First-principles data

crystal & space group & system & functional & result \\
\hline
PbSiGe$_2$ & P-4m2 & - & rev-vdW-DF2 & density of electronic states g(E) within roughly 0.2 eV on either side of the Fermi level 0.120 states/eV per atom \\
In3GaSe3S & - & sheet, -0.75% biaxial strain in its plane & LDA & electron effective mass m* 0.19 m_0 \\